DFT results

We ran DFT (r2SCAN) on zinc titanium nitride (space group I-42d) and found that its volume is 11.9 Å³ per atom. We ran DFT (r2SCAN) on Zn2Re2O9 (space group C2/m) and found that its density is 5.27 g/cm³, its energy above competing phases is 79 meV/atom and its cohesive energy is 5.00 eV/atom. When SrCd3O4 (space group R-3c) is calculated with hybrid DFT (HSE06), the volume is 14.0 Å³ per atom. When ordered Sr0.5Ca0.5SnO3 (space group R3) is calculated with DFT (r2SCAN), the energy of formation is -2.45 eV per atom. We ran DFT (r2SCAN) on RhTl3 (space group Pnma) and found that its bulk modulus is 48 GPa. When WRhPt (space group Imm2) is calculated with r²SCAN with the coupling to phonons, the Sommerfeld coefficient γ in r2SCAN is 5.27 mJ/(mol K²). We ran DFT (PBEsol) on the (01-18) surface of TiWRe2 (space group R-3m) and found that its work function is 4.87 eV. When Dy2Pt2Pb (space group P4/mbm) is calculated with phonons alone in r²SCAN, at 300 K, the mean free path of electrons at 300 K in r2SCAN is 7.1 nm. When Cu3Ti2Ta2O12 (space group Pn-3) (gap: own, wavelength: 193, period: 100, width: 30, height: 150) is calculated with r²SCAN with the gap of r²SCANh, with independent particles, the film's refractive index n at 193 nm is 2.19 and the film's extinction coefficient k at 193 nm is 1.09. We ran DD-r²SCANH on PbTbF5 (space group P3m1) (remark: 4f levels left out) and found that its calculated band gap is 6.95 eV. When Ca3ZnAl2Si3 (space group P-62m) is calculated with DFT (r2SCAN), the volume is 22.1 Å³ per atom. When MgTi3N4 (space group I4/mmm) is calculated with DFT (r2SCAN), the shear modulus is 206 GPa and the Young's modulus is 492 GPa. We ran DFT (r2SCAN) on MgTiNi2Bi2 (space group R3m) and found that its calculated least direct gap is 0.56 eV. We ran DFT (r2SCAN) on the (113) surface of Nb6IrSi (space group P-4m2) and found that its surface energy is 2.53 J/m². When Ac2Rh3PdGe4 (space group P-4m2) is calculated with anisotropic Eliashberg theory in r²SCAN, the superconducting temperature by anisotropic Eliashberg theory in r2SCAN is 5.6 K. When indium(II) telluride (space group P63/mmc) (temperature: 600, bands: hse06, carriers: holes, doping: 19) is calculated with AMSET without the carriers' screening of phonons (r²SCAN's bands fitted to HSE06's, with spin-orbit coupling), the share of polar phonons in the pure crystal's scattering of holes at 600 K is 88 %, the rate at which polar phonons scatter holes in the pure crystal at 600 K is 70.9 per ps and the Seebeck coefficient with 10¹⁹ holes per cm³ at 600 K by AMSET is 269 μV/K. When the (01-18) surface of rhombohedral lanthanum iron oxide (space group R-3c) is calculated with DFT (r2SCAN), the surface energy is 1.26 J/m². When Ca2CuNiN2 (space group P42/mnm) is calculated with DFT (r2SCAN), the volume is 14.9 Å³ per atom. When the (331) surface of ScMgZn2 (space group Fm-3m) is calculated with DFT (r2SCAN), the work function is 3.94 eV. We ran DFT (r2SCAN) on the (150) surface of Sn3Ge5Si2O20 (space group P2) and found that its surface energy is 1.37 J/m². When Be2NiO3 (space group P42/mmc) (temperature: 300) is calculated with hybrid DFT (HSE06), the lattice thermal conductivity along c at 300 K by the Boltzmann equation in HSE06 is 52.08 W/(m K). We ran phonons at Γ and the response to a field (r²SCAN) on Te8S (space group C2) (temperature: 600, bands: hse06, carriers: holes, doping: 19) and found that its static permittivity, as AMSET was given it is 22.0 and its polar phonon's effective energy is 12 meV. When MgHf2N2S2 (space group R-3m) is calculated with rev-vdW-DF2, the energy of formation is -1.78 eV per atom. We ran DFT (r2SCAN) on Cu5S2Cl3 (space group Cm) and found that its contrast of the reflectance between polarisations at 555 nm is 3 points.